We ran r2SCAN+U+rVV10 fit to orders, Monte Carlo on brownmillerite-type Ca₂MnFeO₅ and found that its Néel temperature from energy mapping is 319 K. When Ca2MnFeO5 (Pnma) is measured, the Néel temperature is 407 K (brownmillerite, approximate; short-range order persists to 500 K).